Calculated properties

According to DFT-PBEsol, Mg₂MoN₃ (C2/c) (remark: without LO-TO splitting) has a highest optical phonon frequency at Γ of 785 cm-1. According to DFT-r2SCAN, TaAg6Sb (P4/mmm) (remark: without LO-TO splitting) has a highest optical phonon frequency at Γ of 157 cm-1.